Computed values

formula & symmetry & case & functional & remark & result \\
\hline
Ba2TiS4 & P21/m & Ta on Ti's site & r2SCAN+rVV10 with HSE06 band edges & further charges may be stable & ZPL for capture of a valence-band hole (initial charge state 0) 2.69 eV; Franck–Condon shift for hole capture at charge 0 0.44 eV; mean phonon energy of the q → q + 1 hole-capture transition with q = 0 31 meV; S (Huang–Rhys, lower bound) for h⁺ capture at q = 0 14.2; ΔE_b (classical, nonradiative hole capture, q = 0) 2.85 eV; emission maximum assuming radiative hole capture by a center of charge 0 2.25 eV \\
rock-salt BaO & Fm-3m & Na on Ba's site & r2SCAN with HSE06 band edges & - & ZPL position for electron capture by a center of charge 0 2.95 eV \\
zinc-blende ZnS & F-43m & Zn antisite on the S site (ZnS) & r2SCAN with HSE06 band edges & - & ZPL for capture of a valence-band hole (initial charge state +1) 1.74 eV; Franck–Condon shift for hole capture at charge +1 0.56 eV; mean phonon energy of the q → q + 1 hole-capture transition with q = +1 23 meV; S (Huang–Rhys, lower bound) for h⁺ capture at q = +1 24.9; ΔE_b (classical, nonradiative hole capture, q = +1) 0.62 eV; emission maximum assuming radiative hole capture by a center of charge +1 1.18 eV \\
Ca2HfO4 & Pbam & V on Hf's site & r2SCAN with HSE06 band edges & - & ZPL position for electron capture by a center of charge +1 3.28 eV; E_rel (e⁻ capture at q = +1) 1.22 eV; ⟨ħω⟩ (e⁻ capture, initial q = +1) 70 meV; HR factor S, lower limit (e⁻ capture, charge state +1) 17.5; classical electron capture barrier ΔE_b (initial charge +1) 0.87 eV; luminescence band maximum for radiative capture of an electron by the defect with charge +1 2.06 eV \\